Calculated properties

compound & space group & case & theory & DOS within ~0.2 eV of E$_{F}$ [states/eV per atom] \\
\hline
La3Ni2B2N3 & I4/mmm & - & DFT-PBE & 0.373 \\
(010) CoNiSi$_{2}$ surface & Pmn2$_{1}$ & 15.4 Å thick film & DFT (LDA) & 0.553 \\